{"formula": "F_O in low-density a-InGaZnO4 (5.53 g/cm³)", "case": "first shell of the O site before the defect is introduced: Zn at 1.96 Å, In at 2.05 and 2.07 Å", "xc": "HSE06 (relaxed in HSE06)", "remark": "a learned potential made the glass; not checked against measurements; one site in one model", "Fermi level, counted upwards from the conduction band minimum, at which the ion takes two electrons and parts into a neutral O vacancy and a distant ion (charge +1) [eV]": 0.25}